Calculated properties

BaPbTi2O6 [I4mm], +2% biaxial strain in the (110) plane by DFT-PBE => lattice constant a 5.514 Å, density 6.188 g/cm³, mean distance to the nearest neighbour 2.020 Å, shortest distance from Pb to its first shell of neighbours 2.436 Å, longest distance from Pb to its first shell of neighbours 2.492 Å, strain normal to the (110) plane -1.614 %
orthorhombic HfSnO₄ [Cmmm, #65], -0.75% equibiaxial strain in (001) by DFT-PBEsol => lattice constant a 6.723 Å, lattice constant b 6.774 Å, lattice constant c 3.211 Å, density 8.204 g/cm³, mean distance to the nearest neighbour 2.062 Å, shortest distance from O to its first shell of neighbours 2.058 Å